The (112) surface plane of orthorhombic B2Mo2Ni [#71] (B-terminated, with Mo beneath) was studied in r²SCAN, where its change in distance of the outermost B atoms from the slab midplane on relaxation equals -0.08 angstrom.